{"formula": "VBeCs2F6", "sg": "Pmc21", "xc": "r2SCAN+U", "total magnetic moment per atom [μB/atom]": 0.00}
{"formula": "Rb2PtSb2", "sg": "Cmcm", "xc": "DFT (PBE)", "total magnetic moment per atom [μB/atom]": 0.00}
{"formula": "Th3Ca3Sb2Se6", "sg": "C2", "xc": "r2SCAN meta-GGA", "total magnetic moment per atom [μB/atom]": 0.00}
{"formula": "TlNi3", "sg": "I4/mmm", "xc": "r2SCAN+rVV10", "remark": "the magnetic order is undecided", "total magnetic moment per atom [μB/atom]": 0.00}
{"formula": "Sc3Y5O12", "sg": "P-1", "xc": "r2SCAN meta-GGA", "total magnetic moment per atom [μB/atom]": 0.00}
{"formula": "zinc antimonate", "sg": "P42/mnm", "xc": "r2SCAN meta-GGA", "total magnetic moment per atom [μB/atom]": 0.00}
{"formula": "GaTaSc", "sg": "P4/nmm", "xc": "DFT (PBE)", "total magnetic moment per atom [μB/atom]": 0.00}
{"formula": "VCsP2S7", "sg": "C2", "xc": "DFT (PBE)", "total magnetic moment per atom [μB/atom]": 0.00}